DFT results

crystal; space group; case; theory; remark; result
ScGa; Pm-3m; (110) surface, 4.7 Å film; LDA; doubtful: it includes the strain energy of another functional's geometry; surface energy 1.45 J/m²
In6AlGaN8; Cm, #8; -; PBE; -; volume 14.7 Å³ per atom